Calculated properties

compound	space group	system	theory	result
triclinic HfTiNi₂Si₈ (hafnium titanium nickel silicide)	P1	neutral Si vacancy (V_Si) (site 1 of 8), supercell size: 36 atoms	DFT-r2SCAN	greatest distance moved by any host atom 2.427 Å
GeTe	-	sheet	DFT-PBEsol	E_vac − E_VBM 4.71 eV